Formula & Case & Method & Remark & E − E(AbBcA BaCcB) [meV per unit cell] & Distance from the top atomic plane of the lower layer to the bottom atomic plane of the upper layer [Å] \\
\hline
bilayer of α-In2Se3 (fourfold side up) on α-In2Se3 (fourfold side down) midway between AbBcA BaCcB and AbBcA CbAaC stacking & at +4% biaxial strain, sites lettered from the bottom, anions in capitals & optB86b-vdW & not checked against measurements; rough, as the gap is nearly or fully closed; sensitive to the choice of valence shells & 31.75 & 2.957 \\